First-principles data

Within r²SCAN+U, Ga2ScCu3O6 (C2/m) is found to have a modulus of elasticity in shear of 55 GPa and a Young's modulus E of 148 GPa.
Within r²SCAN, Mo4Ti3C7 (R-3m) is found to have a modulus of elasticity in shear of 226 GPa and a Young's modulus E of 549 GPa.
Within r²SCAN+D4, Si6As8Se3 (P31m) is found to have a modulus of elasticity in shear of 17 GPa and a Young's modulus E of 42 GPa.
InAgGeSe4 (I-4) was studied in r²SCAN+rVV10, where its modulus of elasticity in shear equals 18 GPa and its Young's modulus E equals 47 GPa.
InBi6Ba7O21 (R-3) was studied in r²SCAN, where its modulus of elasticity in shear equals 68 GPa and its Young's modulus E equals 172 GPa.
K5Ni2O4F (I4/mmm) was studied in r²SCAN+U, where its modulus of elasticity in shear equals 17 GPa and its Young's modulus E equals 43 GPa.
Ga4IrCo3 (Im-3m) was studied in GGA-PBEsol, where its modulus of elasticity in shear equals 64 GPa and its Young's modulus E equals 173 GPa.
Within r²SCAN, Ni6Li13Ge5O21F3 (Cm) is found to have a modulus of elasticity in shear of 81 GPa and a Young's modulus E of 201 GPa.
V2Nb2SrO11 (Cc) was studied in r²SCAN, where its modulus of elasticity in shear equals 39 GPa and its Young's modulus E equals 96 GPa.
MnNaSe2 (R-3m) was studied in r²SCAN, where its modulus of elasticity in shear equals 24 GPa and its Young's modulus E equals 61 GPa.
Within r²SCAN, CuMnRe2Si5 (Imm2) is found to have a modulus of elasticity in shear of 170 GPa and a Young's modulus E of 413 GPa.
Within r²SCAN, Pd2Te (Pnma) is found to have a modulus of elasticity in shear of 17 GPa and a Young's modulus E of 49 GPa.